Simulation summary

At the PET-OMat, in a cluster expansion on structures that the potential relaxed and DFT didn't level, SmRuGe (samarium ruthenium germanide) (P4/nmm, #129) (pair: Ge Ru) shows an antisite concentration at 1000 K from a cluster expansion fitted to a machine-learned potential of 0.0 % and an energy of ordering from the cluster expansion of a machine-learned force field of 305 meV atom⁻¹.